Calculated properties

With transition-state theory on ωB97M-V//r²SCAN+rVV10, we obtain for the reaction O-H* + Hf(NMe2)4 → O-Hf(NMe2)3* + HNMe2 (Hf(NMe2)4 = tetrakis(dimethylamido)hafnium) at a full inhibitor layer of butyl(dimethylamino)dimethylsilane (bound by SiMe2(nBu)(NMe2) + H* → SiC6H15* + C2H7N; 2.1 per nm²), less one molecule per cell, on amorphous SiO₂ with 4.1 OH/nm² (1.45 nm² slab cell, gas phase at 10 Pa) (remark: not checked against measurements; from a constrained structure, not a true saddle; one patch of a glass that a learned potential made; the slab has a lower form; with estimated vibrations) a log10 of the net rate per site in s⁻¹, ignoring competing reactions (150 °C) of 4.1, a log10 of the net rate per site in s⁻¹, ignoring competing reactions (250 °C) of 3.8 and a log10 of the net rate per site in s⁻¹, ignoring competing reactions (350 °C) of 2.7.